Computed values

CH3NC(CH3)N* → CH3NC(CH2)N* + H* on the Al-terminated NiAl(100) surface
functional: rev-vdW-DF2
remark: not checked against measurements
reaction energy (each species adsorbed separately): -0.55 eV

a-InGaZnO (In:Ga:Zn = 5:1:3), O atom (bonded to 2 In, 1 Ga and 1 Zn; 3.53 Å from the defect) at interstitial H (charge +1; as a hydroxyl; nearest metals In at 2.5 Å, Ga at 2.5 Å, Zn at 2.9 Å, In at 2.9 Å and In at 3.1 Å)
functional: r²SCAN
remark: not checked against measurements; a learned potential made the glass; includes a lasting rearrangement of the glass; without the cell's charged background, about 0.2 eV higher per unit of positive charge; with the core hole its sign may differ
initial-state O 1s binding-energy shift (relative to its element's mean in the defect-free film): 0.85 eV
initial-state O 1s binding-energy shift (relative to the same atom without the defect): -0.13 eV

OH-terminated m-ZrO2(001) (7.5 bridging OH nm⁻²), C atom (in C12H29N3Ta; bonded to 2 H, N and C; one of 4 alike) of the adsorbed product of the step O-H* + Ta(NtBu)(NEt2)3 → O-Ta(NtBu)(NEt2)2* + HNEt2, areal coverage of 0.93 per square nanometer
functional: HSE06 ΔSCF on r²SCAN+rVV10 geometries
remark: its lab check passed, but had no case like this; the product may have lower forms
core-level C 1s binding energy (from the vacuum level of the adsorbate-free surface, calibrated to one measured line): 290.23 eV

aqueous [MoO(H3SiO4)(OH)2(H2O)2], distorted octahedral, doublet, ligand bound by 1 O, protonated at O ×3; ligand, in any protonation state: silicate
functional: ωB97M-V/SMD//B3LYP-D4 with no outer waters
Wiberg bond order from Mo to the ligand's O: 0.58
Wiberg bond order from Mo to oxo: 1.86
lowest Wiberg bond order from Mo to hydroxide: 0.71
highest Wiberg bond order from Mo to hydroxide: 0.75
lowest Wiberg bond order from Mo to water: 0.10
highest Wiberg bond order from Mo to water: 0.32